First-principles data

Task: estimate the DFT-r2SCAN result for MgAgP (F$\bar{4}$3m, No. 216).
Answer: frequency ω of the strongest infrared-active mode 266 cm⁻¹, highest infrared intensity among the vibrational modes 1419 km/mol, total IR intensity 1549 km/mol and highest infrared-active longitudinal optical mode frequency 328 cm⁻¹

Q: What does DFT-r2SCAN give for rubidium chromate (Rb$_2$CrO$_4$) (Pnma, No. 62)?
A: The frequency ω of the strongest infrared-active mode is 917 cm⁻¹, the highest infrared intensity among the vibrational modes is 719 km/mol, the total IR intensity is 2405 km/mol and the highest infrared-active longitudinal optical mode frequency is 976 cm⁻¹.

Q: What does DFT-r2SCAN give for Ga3AlO6 (P-1)?
A: The frequency ω of the strongest infrared-active mode is 583 cm⁻¹, the highest infrared intensity among the vibrational modes is 1391 km/mol, the total IR intensity is 6774 km/mol and the highest infrared-active longitudinal optical mode frequency is 816 cm⁻¹.

Task: estimate the r2SCAN+U and HSE06 result for SrLaVO$_4$ (I4mm, No. 107).
Answer: frequency ω of the strongest infrared-active mode 323 cm⁻¹, highest infrared intensity among the vibrational modes 1962 km/mol, total IR intensity 6838 km/mol and highest infrared-active longitudinal optical mode frequency 751 cm⁻¹